Simulation summary

* α-tin selenide (Pnma, #62), spin-unpolarized: r2SCAN+rVV10 formation energy -0.48 eV/atom; vs lab value: SnSe (Pnma): formation enthalpy -88.7 kJ/mol, or -0.45966 eV/atom
* cesium titanium oxide CsTiO<sub>2</sub> (I-42d, #122): r2SCAN+U formation energy -2.52 eV/atom
* rhodium vanadate (Pnc2, #30): SCAN calculated least direct gap 0.75 eV
* barium manganese aluminum nitride Ba<sub>2</sub>MnAlN<sub>3</sub> (P-1, #2): DFT (r2SCAN) formation energy -0.91 eV/atom
* infinite-layer CuCaO<sub>2</sub>: r2SCAN+U, by a search for non-collinear orders net moment with spins free to turn 0.00 μB per formula unit
* scandium carbide Sc<sub>5</sub>C<sub>2</sub> (R-3m, #166): DFT (r2SCAN) calculated band gap 0.00 eV
* Ga2WN4 (R-3): DFT (r2SCAN) density 6.56 g/cm³, energy above competing phases 90 meV/atom, cohesive energy 5.17 eV/atom
* Zn<sub>2</sub>SnO<sub>6</sub>C (C2/m, #12): r2SCAN+rVV10 density 5.37 g/cm³, energy above competing phases 104 meV/atom, cohesive energy 4.79 eV/atom
* hafnium zirconium osmium boride HfZr<sub>8</sub>Os<sub>3</sub>B<sub>12</sub> (Pmm2, #25): DFT (r2SCAN) shear modulus 185.1 GPa, Young's modulus 441 GPa
* MgB2C2 (Cmce): the RPA on formation and cohesion (on r2SCAN's orbitals) cohesive energy by the RPA 5.61 eV per atom, formation energy by the RPA -0.26 eV per atom
* CrMn2SiC (Cmcm), double counting: fixed, bands: r2scan, kelvin: 600: r2SCAN+DMFT at 600 K with a fixed double counting magnetic ions' share of the states at the poorer edge of the gap by DMFT, taken as 0 if there is no gap or a wide band sets it 0.00 %
* CrHfTiO7 (R-3m): r2SCAN+rVV10 formation energy -2.75 eV/atom
* calcium nickel tin nitride CaNiSnN<sub>2</sub> (Pm, #6): DFT (r2SCAN) density 6.44 g/cm³, energy above competing phases 76 meV/atom, cohesive energy 4.36 eV/atom, states at Fermi level 0.24 per eV per atom
* gallium tantalum selenide Ga<sub>2</sub>TaSe<sub>5</sub> (P1, #1): r2SCAN+rVV10 volume 24.9 Å³/atom
* InCdMgAgTe<sub>4</sub> (I-4, #82): hybrid DFT (HSE06) calculated band gap 1.56 eV
* CoNiIr3In2 (P1): DFT (r2SCAN) formation energy -0.08 eV/atom
* cubic BAs (F-43m): DFT (r2SCAN) calculated band gap 1.38 eV; vs lab value: band gap 1.82 eV (zincblende)
* lithium mercury oxide Li<sub>4</sub>Hg<sub>2</sub>O<sub>3</sub> (C2/m, #12), (1 1 1) facet: DFT (r2SCAN) surface energy 0.36 J/m2
* barium tin germanide BaSnGe (P-3m1, #164), (01-12) facet: DFT (r2SCAN) surface energy 0.52 J/m2
* platinum zirconium iridium sulfide PtZrIrS<sub>5</sub> (P2/m, #10): r2SCAN+rVV10 volume 19.5 Å³/atom
* magnesium ruthenium oxide MgRu<sub>2</sub>O<sub>6</sub> (Pbcn, #60): hybrid DFT (HSE06) calculated band gap 1.69 eV
* Ba2BiCoO5 (P21/c): r2SCAN+U calculated band gap 0.26 eV
* barium nickel phosphide BaNi<sub>2</sub>P<sub>2</sub> (I4/mmm, #139): DFT (r2SCAN) net magnetic moment 0.00 μB/atom
* TiFeLa<sub>2</sub>SiN<sub>3</sub> (P2<sub>1</sub>/m, #11), double counting: fixed, bands: pbesol, kelvin: 600: PBEsol+DMFT at 600 K with a fixed double counting magnetic ions' share of the states at the poorer edge of the gap by DMFT, taken as 0 if there is no gap or a wide band sets it 0.00 %
* Cs2ZnGe4S10 (I-4, no. 82), start: r²SCAN: G0W0 from r2SCAN least direct gap by G0W0 from r2SCAN 4.69 eV, excess of the least direct gap over the band gap by G0W0 from r2SCAN 0.21 eV
* tantalum molybdenum carbide Ta<sub>2</sub>Mo<sub>2</sub>C<sub>3</sub> (P4/nmm, #129): DFT (r2SCAN) bulk modulus 321 GPa
* Zr-Cr-Ag compound Zr<sub>2</sub>CrAg (P4mm, #99): DFT (r2SCAN) formation energy 0.05 eV/atom
* CaC2As2 (Pm): DFT (r2SCAN) net magnetic moment 0.00 μB/atom
* manganese zinc arsenide MnZn<sub>2</sub>As<sub>2</sub> (Ima2, #46): DFT (r2SCAN) bulk modulus 65 GPa
* bismuth hafnium chloride BiHfCl<sub>7</sub> (Pmc2<sub>1</sub>, #26), (1 1 0) facet: r2SCAN+rVV10 ionization energy 7.64 eV
* Co-Ni-Al compound Co<sub>7</sub>Ni<sub>2</sub>Al (P4/mmm, #123): DFT (r2SCAN) (remark: the magnetic order is undecided) net magnetic moment 0.00 μB/atom
* bismuth iridium oxide Bi<sub>2</sub>IrO<sub>7</sub> (Imma, #74): r2SCAN+rVV10 volume 13.7 Å³/atom